Computed values

Task: estimate the r2SCAN result for the (11-1) face of Ba2SrIrO6 (C2/m, No. 12) (O termination above SrIrO2, from the bulk band edges).
Answer: ionisation energy 4.20 eV